According to rev-vdW-DF2, Ir(CH₂CH)(C₂H₄)_ads on iridium (100) has a shortest bond from adsorbate Ir to surface Ir of 2.51 Å, a shortest bond from adsorbate C to surface Ir of 2.07 Å, a longest Ir-C bond length within the adsorbate of 2.14 Å and a longest C-C bond length within the adsorbate of 1.48 Å.